1. ZnGa2TeS3 (P1): DFT-r2SCAN electrons per atom (filled shells, Zn 3d) 10, band centre from the valence band top (filled shells, Zn 3d) -6.57 eV, electrons per atom (filled shells, Ga 4s) 1.0, band centre from the valence band top (filled shells, Ga 4s) -7.53 eV, electrons per atom (filled shells, Ga 4p) 1.7, electrons per atom (filled shells, Te 5s) 1.7
2. Sr2CuGeSi2 (Fmmm): DFT-r2SCAN electrons per atom (filled shells, Cu 3d) 9.8, band centre from the Fermi level (filled shells, Cu 3d) -3.33 eV, electrons per atom (filled shells, Ge 4s) 1.5, band centre from the Fermi level (filled shells, Ge 4s) -8.79 eV, electrons per atom (filled shells, Ge 4p) 3.5, band centre from the Fermi level (filled shells, Ge 4p) -2.64 eV
3. Ca$_{2}$Mg$_{5}$Ag$_{4}$ (Fmmm, no. 69): DFT-r2SCAN electrons per atom (filled shells, Ag 4d) 9.9, band centre from the Fermi level (filled shells, Ag 4d) -5.14 eV
4. ScRh$_{2}$Si (I4/mmm, no. 139): DFT-r2SCAN electrons per atom (filled shells, Sc 3d) 1.9, band centre from the Fermi level (filled shells, Sc 3d) -3.24 eV, electrons per atom (filled shells, Rh 4d) 8.4, band centre from the Fermi level (filled shells, Rh 4d) -3.26 eV, electrons per atom (filled shells, Si 3p) 2.9, band centre from the Fermi level (filled shells, Si 3p) -4.47 eV
5. YSc$_{4}$As$_{5}$ (Immm, no. 71): DFT-r2SCAN electrons per atom (filled shells, Y 4d) 2.1, electrons per atom (filled shells, Sc 3d) 1.7, electrons per atom (filled shells, As 4s) 1.6, band centre from the Fermi level (filled shells, As 4s) -10.61 eV, electrons per atom (filled shells, As 4p) 4.1, band centre from the Fermi level (filled shells, As 4p) -2.54 eV
6. SrCaSi2 (Pmc21): DFT-r2SCAN electrons per atom (filled shells, Si 3p) 3.6, band centre from the Fermi level (filled shells, Si 3p) -2.73 eV
7. RbCuHfTe$_{2}$Se (Cmcm, no. 63): r2SCAN+rVV10 electrons per atom (filled shells, Rb 4p) 6.0, band centre from the valence band top (filled shells, Rb 4p) -11.92 eV, electrons per atom (filled shells, Cu 3d) 9.8, band centre from the valence band top (filled shells, Cu 3d) -2.68 eV, electrons per atom (filled shells, Hf 5d) 2.8, electrons per atom (filled shells, Te 5s) 1.8
8. SmCo₃Ga₂ (P6/mmm): DFT-r2SCAN electrons per atom (filled shells, Sm 5d) 2.3, band centre from the Fermi level (filled shells, Sm 5d) -2.75 eV, electrons per atom (filled shells, Co 3d) 7.8, band centre from the Fermi level (filled shells, Co 3d) -2.33 eV, electrons per atom (filled shells, Ga 4s) 1.1, band centre from the Fermi level (filled shells, Ga 4s) -7.28 eV
9. V2WFe (P4/mmm): DFT-r2SCAN electrons per atom (filled shells, V 3d) 3.9, band centre from the Fermi level (filled shells, V 3d) -2.01 eV, electrons per atom (filled shells, W 5d) 5.1, band centre from the Fermi level (filled shells, W 5d) -2.50 eV, electrons per atom (filled shells, Fe 3d) 6.7, band centre from the Fermi level (filled shells, Fe 3d) -2.73 eV
10. La3Ga2Si2 (C2/m): DFT-r2SCAN electrons per atom (filled shells, La 5d) 2.2, band centre from the Fermi level (filled shells, La 5d) -2.17 eV, electrons per atom (filled shells, La 4f) 0.1, band centre from the Fermi level (filled shells, La 4f) -1.67 eV, electrons per atom (filled shells, Ga 4s) 1.0, band centre from the Fermi level (filled shells, Ga 4s) -6.81 eV
11. PtAlRhO$_{6}$ (P$\bar{3}$1c, no. 163): DFT-r2SCAN electrons per atom (filled shells, Pt 5d) 7.5, band centre from the Fermi level (filled shells, Pt 5d) -4.57 eV, electrons per atom (filled shells, Al 3p) 0.6, band centre from the Fermi level (filled shells, Al 3p) -5.50 eV, electrons per atom (filled shells, Rh 4d) 6.9, band centre from the Fermi level (filled shells, Rh 4d) -3.55 eV
12. Rb$_{3}$MgCd$_{2}$Br$_{9}$ (P$\bar{3}$m1, no. 164): r2SCAN+rVV10 electrons per atom (filled shells, Rb 4p) 6.0, band centre from the valence band top (filled shells, Rb 4p) -9.38 eV, electrons per atom (filled shells, Cd 4d) 10, band centre from the valence band top (filled shells, Cd 4d) -7.34 eV, electrons per atom (filled shells, Br 4p) 5.7, band centre from the valence band top (filled shells, Br 4p) -1.30 eV
13. Ag$_{6}$MnBr$_{12}$ (R$\bar{3}$, no. 148): r2SCAN+U+rVV10 electrons per atom (filled shells, Ag 4d) 9.7, band centre from the Fermi level (filled shells, Ag 4d) -3.21 eV, electrons per atom (filled shells, Mn 3d) 5.2, band centre from the Fermi level (filled shells, Mn 3d) -3.76 eV, electrons per atom (filled shells, Br 4p) 5.4, band centre from the Fermi level (filled shells, Br 4p) -2.49 eV
14. ordered Sr$_{0.75}$Ca$_{0.25}$ClF (P4mm, no. 99): DFT-r2SCAN electrons per atom (filled shells, Cl 3p) 5.8, band centre from the valence band top (filled shells, Cl 3p) -0.94 eV, electrons per atom (filled shells, F 2p) 5.8, band centre from the valence band top (filled shells, F 2p) -2.69 eV
15. TmMnGe (P-62m): DFT-r2SCAN electrons per atom (filled shells, Tm 5d) 2.2, band centre from the Fermi level (filled shells, Tm 5d) -2.69 eV, electrons per atom (filled shells, Mn 3d) 5.6, band centre from the Fermi level (filled shells, Mn 3d) -3.25 eV, electrons per atom (filled shells, Ge 4s) 1.4, band centre from the Fermi level (filled shells, Ge 4s) -9.27 eV
16. SrTaO3 (Imma): DFT-r2SCAN electrons per atom (filled shells, Ta 5d) 2.9, band centre from the Fermi level (filled shells, Ta 5d) -6.01 eV, electrons per atom (filled shells, O 2p) 5.1, band centre from the Fermi level (filled shells, O 2p) -6.90 eV
17. PtSnSi (R$\bar{3}$m, no. 166): DFT-r2SCAN electrons per atom (filled shells, Si 3p) 2.6, band centre from the Fermi level (filled shells, Si 3p) -4.81 eV
18. Pb$_{2}$Sn$_{3}$Se$_{6}$ (C2/m, no. 12): r2SCAN+rVV10 electrons per atom (filled shells, Pb 6s) 1.9, band centre from the Fermi level (filled shells, Pb 6s) -7.83 eV, electrons per atom (filled shells, Pb 6p) 1.7, electrons per atom (filled shells, Sn 5s) 1.7, band centre from the Fermi level (filled shells, Sn 5s) -6.33 eV, electrons per atom (filled shells, Sn 5p) 1.8
19. Pt12Ga3Si (P4/mmm): DFT-r2SCAN electrons per atom (filled shells, Pt 5d) 8.9, band centre from the Fermi level (filled shells, Pt 5d) -3.56 eV, electrons per atom (filled shells, Ga 4s) 1.3, band centre from the Fermi level (filled shells, Ga 4s) -6.69 eV, electrons per atom (filled shells, Ga 4p) 2.1, band centre from the Fermi level (filled shells, Ga 4p) -4.98 eV
20. Ba$_{3}$Cu$_{2}$As$_{4}$ (C2/m, no. 12): r2SCAN+rVV10 electrons per atom (filled shells, As 4p) 4.3, band centre from the Fermi level (filled shells, As 4p) -2.73 eV
21. Cu$_{9}$Ag (Pmmm, no. 47): DFT-r2SCAN electrons per atom (filled shells, Cu 3d) 9.8, band centre from the Fermi level (filled shells, Cu 3d) -2.96 eV, electrons per atom (filled shells, Ag 4d) 9.8, band centre from the Fermi level (filled shells, Ag 4d) -5.30 eV
22. AuVTe$_{4}$ (P2$_{1}$/c, no. 14): r2SCAN+rVV10 electrons per atom (filled shells, Te 5p) 4.3, band centre from the Fermi level (filled shells, Te 5p) -3.56 eV
23. Sc$_{3}$AgC (R$\bar{3}$c, no. 167): DFT-r2SCAN electrons per atom (filled shells, Sc 3d) 1.8, band centre from the Fermi level (filled shells, Sc 3d) -1.76 eV, electrons per atom (filled shells, Ag 4d) 9.7, band centre from the Fermi level (filled shells, Ag 4d) -5.05 eV, electrons per atom (filled shells, C 2p) 3.6, band centre from the Fermi level (filled shells, C 2p) -2.38 eV
24. CaSbO2I (P21/m): DFT-r2SCAN electrons per atom (filled shells, Sb 5s) 1.6, band centre from the valence band top (filled shells, Sb 5s) -6.70 eV, electrons per atom (filled shells, Sb 5p) 1.6, band centre from the valence band top (filled shells, Sb 5p) -4.08 eV, electrons per atom (filled shells, O 2p) 5.1, band centre from the valence band top (filled shells, O 2p) -3.58 eV
25. Lu$_{3}$HgN (Pm$\bar{3}$m, no. 221): DFT-r2SCAN electrons per atom (filled shells, N 2p) 4.1, band centre from the Fermi level (filled shells, N 2p) -4.34 eV
26. ThNI (P4/nmm): r2SCAN+rVV10 electrons per atom (filled shells, I 5p) 5.3, band centre from the valence band top (filled shells, I 5p) -1.89 eV
27. Hf6NiSb2 (P-62m): DFT-r2SCAN electrons per atom (filled shells, Sb 5p) 3.6, band centre from the Fermi level (filled shells, Sb 5p) -3.97 eV
28. NaOH (P2$_{1}$/m, no. 11): r2SCAN+rVV10 electrons per atom (filled shells, O 2p) 5.2, band centre from the valence band top (filled shells, O 2p) -1.66 eV, electrons per atom (filled shells, H 1s) 0.3, band centre from the valence band top (filled shells, H 1s) -4.66 eV
29. PbNi$_{2}$F$_{6}$ (P$\bar{3}$1m, no. 162): r2SCAN+U electrons per atom (filled shells, Pb 6s) 1.9, band centre from the valence band top (filled shells, Pb 6s) -4.65 eV, electrons per atom (filled shells, Pb 6p) 0.6, band centre from the valence band top (filled shells, Pb 6p) -3.93 eV, electrons per atom (filled shells, Ni 3d) 8.1, band centre from the valence band top (filled shells, Ni 3d) -2.02 eV
30. Sc$_{4}$Ni$_{3}$Pt (R$\bar{3}$m, no. 166): DFT-r2SCAN electrons per atom (filled shells, Sc 3d) 1.9, band centre from the Fermi level (filled shells, Sc 3d) -2.39 eV, electrons per atom (filled shells, Ni 3d) 8.9, band centre from the Fermi level (filled shells, Ni 3d) -2.02 eV, electrons per atom (filled shells, Pt 5d) 9.0, band centre from the Fermi level (filled shells, Pt 5d) -4.16 eV
31. LiBr$_{3}$ (R$\bar{3}$m, no. 166): r2SCAN+rVV10 electrons per atom (filled shells, Br 4p) 5.2, band centre from the valence band top (filled shells, Br 4p) -2.16 eV
32. ZrTi$_{5}$Sn$_{3}$ (P6$_{3}$/mcm, no. 193): DFT-r2SCAN electrons per atom (filled shells, Sn 5p) 3.2, band centre from the Fermi level (filled shells, Sn 5p) -3.11 eV